DFT results

potassium lithium oxide (KLiO) [Cmce] was studied in r²SCAN+D3(BJ), where its V/N equals 14 Å3/atom.

Within LDA, the Zr-Ta-Hf compound ZrTaHf2 [Fm-3m] is found to have a V/N of 19 Å3/atom.